| Crystal | Space group | Functional | Computed band-gap energy [eV] |
|---|---|---|---|
| BeGa2O4 | I-42d | DD-r2SCANH with spin-orbit coupling | 6.31 |
| Rb2Pt | Pn-3m | hybrid DFT (HSE06) | 1.18 |